First-principles data

the cleavage of the In–N bond by HCl in water for the In(OH)2(H2O)-NHIn(OH)2(H2O) cluster model of InN (with 3 extra waters treated explicitly, 1 mol L⁻¹ preassembled etchant, metal first coordinates the incoming group) was studied in ωB97M-V/C-PCM//B3LYP-D4 (remark: this method missed its lab check; includes the metal's uptake of water; the metal may hold too few waters; forms with a further bridge, which can be much lower, were left out), where its Gibbs energy of the reactant complex relative to the separated reactants (25 °C) equals -104.3 kJ/mol, its Gibbs energy of the intermediate relative to the separated reactants (with the bond whole and a new group other than water on the metal, 25 °C) equals -122.8 kJ/mol, its Gibbs energy of the second transition state relative to the separated reactants (In-N breaks, 25 °C) equals -60.8 kJ/mol and its Gibbs energy of the product complex relative to the separated reactants (25 °C) equals -106.1 kJ/mol.
OH⁻-mediated Si–N bond breaking in the Si(NH2)3-NHSi(NH2)3 cluster model of silicon nitride in water (with 3 extra explicit water molecules and 1 M etchant, via an associative route) was studied in ωB97M-V/C-PCM//B3LYP-D4 (remark: this method missed its lab check; ωB97M-V's Si-N barriers are far below those from measured etch rates), where its Gibbs energy barrier at 25 °C (largest rise from the reactants or any minimum reached first) equals 87.5 kJ/mol and its log10 of the Eyring rate per bond in s⁻¹ (25 °C, 1 mol/L of etchant) equals -2.5.
gaseous GeMe3(StBu)⁻ (doublet, anion of: (tert-butanethiolato)trimethylgermane) was studied in ωB97X-D3(BJ) (remark: the ion is at best metastable), where its highest Hirshfeld spin population on one methyl ligand equals 0.17 and its Hirshfeld spin population on the tert-butanethiolato ligand equals 0.35.
The coherent twin boundary through the anions on (111) in PbS (Fm-3m) was studied in HSE06 on r2SCAN geometries (remark: not checked against measurements), where its fault energy equals 152 mJ/m².
acid hydrolysis of the Si–N bond of Si(NH2)2-NH in the Si(NH2)2NH(SiH2NH)2 ring (silicon nitride cluster model) with H3O⁺ in aqueous solution (with 3 extra explicit water molecules and 1 M etchant, via an associative route) was studied in PBE0-D3(BJ)/SMD//B3LYP-D4 (remark: this method missed its lab check; probably overstates the barrier, as another protonated group would leave first; another path, with a much lower barrier, may be taken instead; ωB97M-V's Si-N barriers are far below those from measured etch rates), where its Gibbs energy barrier at 25 °C (largest rise from the reactants or any minimum reached first) equals 59.7 kJ/mol and its log10 of the Eyring rate per bond in s⁻¹ (25 °C, 1 mol/L of etchant) equals 2.3.
Within r2SCAN meta-GGA, an O monovacancy paired with Si on the Hf site in polar orthorhombic hafnium oxide (Pca2_1) (lowest-energy structure taken separately for each charge) (remark: its two charges lie on unlike sites or axes; not checked against measurements) is found to have a transition level above valence band (+2/+1) of 3.21 eV, a pressure coefficient of the transition level's height above the valence band (+2/+1) of -45 meV/GPa and a pressure coefficient of the transition level's depth below the conduction band (+2/+1) of 56 meV/GPa.
Within scalar-relativistic r2SCAN, an isolated pair of neutral Pt atoms (lowest electronic state found, the interaction energy over the bare nuclei's repulsion) (remark: not checked against measurements; lacks spin-orbit coupling, which matters here) is found to have a screening function (1.2 Å apart) of 0.00173, a screening function (1.3 Å apart) of 0.00118, a screening function (1.4 Å apart) of 0.000776, a screening function (1.5 Å apart) of 0.000493, a screening function (1.6 Å apart) of 0.000295 and a screening function (1.8 Å apart) of 6.14e-05.
Within scalar-relativistic ωB97M-V, a pair of neutral Sr and I atoms in vacuum (lowest electronic state found, unrestricted calculation) (remark: unlike r2SCAN's) is found to have a net number of unpaired spins (1.1 Å apart) of 1 and a net number of unpaired spins (1.4 Å apart) of 1.